Q: What does HSE06 give for tetragonal potassium selenide KSe8 in No. 119 (remark: without LO-TO splitting)?
A: The top zone-centre optical mode is 276 cm⁻¹.

Q: What does MACE-MPA-0 (machine-learned potential) give for triclinic yttrium copper molybdenum oxide YCuMo2O8 in No. 2 (remark: without LO-TO splitting)?
A: The top zone-centre optical mode is 827 cm⁻¹.

Q: What does r2SCAN give for orthorhombic Ti-Hf-Nb-In compound Ti6HfNb2In3 in No. 65 (remark: without LO-TO splitting)?
A: The top zone-centre optical mode is 246 cm⁻¹.

Q: What does rVV10 give for orthorhombic Y2S2BrI in No. 25 (constrained to the Sc2S2BrI lattice) (remark: without LO-TO splitting)?
A: The top zone-centre optical mode is 393 cm⁻¹.